NbTiPb2O6 (space group Fm-3m) by PBEsol -> DOS within ~0.4 eV of EF 0.266 states/eV per atom
D019 GaFe3 by HSE06 -> DOS within ~0.2 eV of EF 0.369 states/eV per atom, degree of spin polarisation around EF -42.39 %, largest local spin magnetic moment μ_spin 2.873 Bohr magnetons [experiment: GaFe3 (Fm-3m): ordered moment = 1.5 μB (for Fe, 298 K, site A)]
IrSiTe (space group P21/c), (100)-oriented surface, t_film = 11.5 Å by revTPSS -> electron affinity (EA) 4.70 eV
CoFeGe4 (space group Cmmm) by optB88-vdW -> magnetic moment 0.08 μ_B/atom
YbRh6P4 (space group P3), S substituting for P (9-fold site), 1 in 12 by r²SCAN -> a 6.984 Å, cell parameter along the c axis 3.715 Å, mean distance between the dopant and its 9 nearest neighbours 2.472 Å, change in average atomic volume 0.566 %
CuAg4 (space group I4/m), (100)-oriented surface, t_film = 9.5 Å by vdW-DF-C09 (remark: doubtful: it includes the strain energy of another functional's geometry) -> surface energy per unit area 1.61 J/m²
Pt3Cr (space group I4/mmm), Co incorporated on the Pt sublattice (site 1 of 2), sublattice concentration 1/24 by r²SCAN -> DOS within ~0.4 eV of EF 0.952 states/eV per atom, degree of spin polarisation around EF -3.36 %, total spin magnetic moment of the cell 3.777 Bohr magnetons, largest local spin magnetic moment μ_spin 3.238 Bohr magnetons
Nb5Ta2 (space group R-3m), (0001)-oriented surface, t_film = 6.6 Å by HSE06 -> calculated electronic band gap 0.00 eV